Simulation summary

Q: What does DFT (r2SCAN) give for Li2CoO3 (C2/m)?
A: The net spin moment is 0.00 μB/atom.

Task: estimate the DFT (r2SCAN) result for Li2CuP (F-43m).
Answer: net spin moment 0.00 μB/atom